Q: What does HSE06 hybrid DFT give for a substitutional Se impurity at the N site in Sc4InGaN2 (P-6m2) (1-in-8 replacement)?
A: The substitution energy E_sub is 2.21 eV.

Task: estimate the GGA-PBEsol result for Mo2CoNi3Si6 (Pm).
Answer: formation energy -0.34 eV per atom

Q: What does EV93 give for Sc8Te (P-62m)?
A: The N(E) within ~0.4 eV of EF is 1.113 states/eV per atom.

Q: What does HSE06 hybrid DFT give for a (110)-cut slab of Fe2CuAl3 (~8 Å thick) (remark: doubtful)?
A: The work function Φ is 4.63 eV.

Q: What does rev-vdW-DF2 give for a neutral Se vacancy (site 3 of 3) in TaWSe3Te (P-6m2) (36-atom cell, μi = μi(pure element))?
A: The formation energy is 3.63 eV.

Q: What does r2SCAN meta-GGA give for the (100) surface of K2MgH4 (I4/mmm) (10.0 Å film)?
A: The ionization potential (IP) is 3.81 eV.

Q: What does HSE06 hybrid DFT give for Zr5Fe4Rh (P4/mmm)?
A: The net spin moment is 0.34 Bohr magnetons per atom.

Q: What does r2SCAN+SOC give for Rh5Zn4Si (P4/mmm) (remark: doubtful: it includes the strain energy of another functional's geometry)?
A: The formation energy is -0.56 eV per atom.

Q: What does GGA-PBEsol give for neutral antisite Co on the As sublattice (site 2 of 3) in La2Co3PtAs4 (P-4m2) (30-atom cell, μi = μi(pure element))?
A: The formation energy is 2.06 eV.

Task: estimate the GGA-PBEsol result for the (100) surface of Zr2Co2Cu (P4/mbm) (13.2 Å film).
Answer: work function Φ 3.67 eV

Q: What does DFT-LDA give for WMo3S6Te2 (P-6m2)?
A: The theoretical HOMO-LUMO gap is 0.000 eV.

Task: estimate the GGA-PBEsol result for Sr6Hg4Sn3Ge (C2).
Answer: N(E) within ~0.4 eV of EF 0.559 states/eV per atom and mixing energy relative to Sr3Hg2Sn2 and Sr3Hg2Ge2 in the Immm structure 5.858 meV atom⁻¹

Task: estimate the r2SCAN meta-GGA result for CrGe2 (Pnma).
Answer: formation energy 0.15 eV per atom

Q: What does GGA-PBEsol give for Zr3CN (Imm2)?
A: The aggregate shear-wave velocity VS is 4.209 km/s and the elastic-constant Debye temperature TD is 564.8 K.

Q: What does PET-OMat-S (machine-learned potential) give for a neutral W vacancy (next to 6 S) in W3MoS6Se2 (P-6m2) (36-atom cell, μi = μi(pure element)) (remark: doubtful: it includes the strain energy of another functional's geometry)?
A: The formation energy is 5.70 eV.

Q: What does r2SCAN meta-GGA give for the (10-10) surface plane of Cs2ScCoBr6 (P-3m1) (6.6 Å slab)?
A: The average nearest-neighbor distance is 2.846 Å, the separation of the film's two opposite outermost atomic planes is 4.232 Å and the minimum distance between any two atoms is 2.598 Å.